DFT results

We ran HSE06 on r²SCAN geometries on the O atom (of those within 4 Å) whose 1s level changes most at an O vacancy holding one H (charge -1; with two electrons trapped on metals) in amorphous InGaZnO4 (cooled at 3 K/ps) (remark: such values missed their lab check; a learned potential made the glass; some sites may ionize in a larger cell; some sites include a lasting rearrangement of the glass; most sites are probably less stable than at charge +1) and found that its ¹⁷O NMR quadrupolar coupling magnitude abs(C_Q), averaged over 19 sites is 4.46 MHz, its minimum magnitude of the ¹⁷O quadrupolar coupling constant C_Q over 19 sites is 2.16 MHz, its highest absolute value of C_Q(¹⁷O) across 19 sites is 6.47 MHz and its variability (1 SD) in the magnitude of the ¹⁷O QCC (C_Q) across 19 sites is 1.34 MHz.